Compound & Symmetry & Case & Theory & a [angstrom] & c lattice constant [angstrom] & Volumetric mass density [g/cm^3] & Average nearest-neighbour interatomic distance [angstrom] & Shortest bond length from Al to its first coordination sphere [angstrom] & Maximum first-shell Al–neighbour separation r$_{max}$ [angstrom] \\
\hline
ordered Ga$_{0.5}$Al$_{0.5}$P & P3m1 & at 8 GPa & r2SCAN & 3.753 & 12.38 & 3.489 & 2.304 & 2.303 & 2.317 \\